Calculated properties

Compound & Space group & Theory & Remark & Formation energy [eV per atom] \\
\hline
CaAl2ZrO6 & R32 & PBEsol & doubtful: it includes the strain energy of another functional's geometry & -3.13 \\